Computed values

crystal, space group, functional, formation energy per atom [eV per atom]
TlScMo2O8, P-3m1, DFT (r2SCAN), -2.4
BaIr(PO4)2, C2/m, DFT (r2SCAN), -2.3